Calculations on Ag2InGaTe2Se2 (C2) with r2SCAN+rVV10, from the elastic constants yield a polycrystalline longitudinal sound velocity of 3.43 km/s, a shear-wave speed in the polycrystal of 1.56 km/s and a Θ_D (elastic) of 169 K.
With HSE06, we obtain for Al2GeS (Pna2_1, #33) a computed smallest direct band-gap energy E_g,dir of 2.25 eV.
With HSEsol, we obtain for BaBi2Nb2O9 (barium bismuth niobate) (Cmc2_1, #36) a total magnetic moment per atom of 0.00 μ_B/atom.
With r2SCAN, we obtain for a Cu6ZnFe2Sn3S12(112) slab (I-4, #82) (remark: may be polar) a γ_surf of 0.50 J/m2.
With r2SCAN, we obtain for Tb2Co3Ge5 (Ibam) (no spin) a formation energy per atom of -0.53 eV atom⁻¹.
With r2SCAN+rVV10, we obtain for a La4SiO2(0001) slab (R-3m, #166) a γ_surf of 0.88 J/m2.
With r2SCAN, we obtain for HgTi3N2 (P63/mmc) a mass density of 8.17 g/cm^3, a signed distance to the hull of all other phases (positive above) of 17 meV atom⁻¹, a cohesive energy of the solid of 5.42 eV atom⁻¹ and an electronic density of states at the Fermi level N(E_F) of 0.26 per eV per atom.
With Boltzmann equation in r2SCAN+rVV10, we obtain for ordered MgTe0.75S0.25 (Pmm2, #25) a r2SCAN BTE coherent share of κ_lat at 300 K of 0.94 %, a κ_L,max/κ_L,min at 300 K (r2SCAN, BTE) of 1.37, a worst-direction phonon thermal conductivity k_ph at 300 K (Boltzmann transport, r2SCAN) of 6.97 W/(m K), an average frequency-normalised phonon linewidth at 300 K (Boltzmann transport, r2SCAN) of 0.87 % and a mean phonon thermal conductivity κ_ph at 300 K calculated using r2SCAN with van der Waals corrections of 7.9 W/(m K).
When Nd2O3 (P-3m1) is measured, the band gap is 4.6 eV. Calculations on A-neodymium(III) oxide with HSE06 (remark: 4f levels left out) yield a computed bandgap of 5.28 eV.
Calculations on a TaRh2(013) slab (Pnma, #62) with r2SCAN yield a γ_surf of 2.40 J/m2.
Calculations on HfIrCu (Pnma) with r2SCAN yield a mean atomic volume of 16.1 Å³/atom.
With r2SCAN, we obtain for Ta5GeSi2 (I4/mcm, #140) a mass density of 13.41 g/cm^3, a signed distance to the hull of all other phases (positive above) of -21 meV atom⁻¹, a cohesive energy of the solid of 7.23 eV atom⁻¹ and an electronic density of states at the Fermi level N(E_F) of 0.35 per eV per atom.
Calculations on Sc4Ga2O (Fd-3m) with HSE06 yield a computed bandgap of 0.00 eV.
Calculations on ordered Cd0.75Zn0.25Se (P-43m, #215) with DD-r2SCANH with spin-orbit coupling yield a difference between the lowest direct and fundamental band gaps (E_dir − E_g) in DD-r2SCANH of 0.00 eV.
Calculations on Sc5ZrN6 (C2/m) with anisotropic Eliashberg theory in r2SCAN yield an anisotropic Eliashberg T_c (r2SCAN, with any spin-orbit correction) of 0.0 K.
With r2SCAN, we obtain for a V13Re2(023) slab (P-1, #2) a γ_surf of 2.74 J/m2.
Calculations on CuHg2BSe4 (I-42m, #121) (temperature: 300) with Boltzmann equation in r2SCAN yield a r2SCAN average phonon linewidth-to-frequency ratio at 300 K of 8.6 %.
With r2SCAN+rVV10, we obtain for the (010) surface of RbLaNb2O7 (Imma) (remark: may be polar) a γ_surf of 1.28 J/m2.
Calculations on Ga8As7P (F-43m) with HSE06 yield a mean atomic volume of 22.6 Å³/atom.
Calculations on Sc6As5S (C2/m) with linear response in r2SCAN yield a total EPC strength of 0.14.
With r2SCAN, we obtain for Zr4AuIn3 (P4/mmm) a mass density of 8.83 g/cm^3, a signed distance to the hull of all other phases (positive above) of 9 meV atom⁻¹, a cohesive energy of the solid of 4.63 eV atom⁻¹ and an electronic density of states at the Fermi level N(E_F) of 0.57 per eV per atom.
With r2SCAN, we obtain for a Fe3Co(111) slab (P4/mmm, #123) an electron work function of 4.92 eV.
Calculations on BaMnTeO6 (P312, #149) with HSE06 yield a computed smallest direct band-gap energy E_g,dir of 4.27 eV and a computed fundamental gap including spin–orbit effects of 4.25 eV.
With r2SCAN+D4, we obtain for ZrSiTe (P4/nmm) a total magnetic moment per atom of 0.00 μ_B/atom.